C8H18N2O4 [C2/m] (at 2 GPa) was studied in GW (G0W0 from r²SCAN), where its calculated lowest direct bandgap equals 8.083 eV.
MnFe₃PdNi [Pm] was studied in LDA (remark: doubtful: it includes the strain energy of another functional's geometry), where its E_form equals 0.14 eV/atom.
Within PBEsol, caesium hexachlorotantalate (CsTaCl₆) [R3̄] is found to have a theoretical density of 3.444 g/cm^3, a ⟨dNN⟩ of 2.509 Å, a unit-cell parameter a of 6.852 Å, a lattice constant c of 18.73 Å and a Cl-site bond distance averaged over the first neighbor shell of 2.354 Å.
HfZrPt₂Pd₄ [P4/mmm] (-0.8% biaxial strain in the (110) plane) was studied in PBEsol (remark: doubtful: the average over energy may be far from the value at the Fermi level itself, and can even change the other way), where its electronic density of states near the Fermi level (within about 0.2 eV) equals 0.238 states/eV per atom.
Within r²SCAN, PtAu2Ag4 [Cmmm] is found to have an electronic density of states near the Fermi level (within about 0.2 eV) of 0.280 states/eV per atom.
Within PBEsol, SnGe₄C [Cm] (-1.5% uniaxial strain along [001], other dimensions held) is found to have an electronic density of states near the Fermi level (within about 0.2 eV) of 0.095 states/eV per atom, a strain-induced change in total energy of 1.968 meV atom⁻¹ and a uniaxial stress σ (positive in tension) of -1.979 GPa.
Within GAM, B6PBi3Sb2 [P3m1] is found to have an average volume per atom of 18.4 Å^3/atom.
Ti₂WAl₂ [C2/m] was studied in HSE06, where its E_form equals -0.26 eV/atom.
Gd₂MoO₂ [I4/mmm] was studied in PBEsol, where its average volume per atom equals 19.0 Å^3/atom.
Within r²SCAN, TiPtS₄ [I4₁md] is found to have an E_form of -0.74 eV/atom.
Within EAM (force field), Fe₂PtNi₃ [R3̄m] is found to have a bulk modulus of 179 GPa.
SbPbF₇ [P1̄] was studied in r²SCAN+rVV10, where its distance from Sb to its farthest first-shell neighbor equals 1.904 Å.
Within PBEsol+DMFT, CoNi2 [C2/m] (-3% uniaxial strain along [010], other dimensions held) is found to have a maximum dynamically screened moment of a d shell in the paramagnetic state of 0.977 μ_B, a largest equal-time local magnetic moment of any d shell of 1.653 μ_B and a mass enhancement factor of 2.276.
VCd₃ [Pm3̄m] (-1.5% uniaxial strain along [110]) was studied in AM05 (remark: not the ground state), where its average volume per atom equals 18.4 Å^3/atom.
NdAuIn₃ [I4mm] was studied in PBEsol, where its average volume per atom equals 24.6 Å^3/atom.
Within r²SCAN, Mo₃Cd [Pm3̄n] is found to have a bulk modulus of 222 GPa.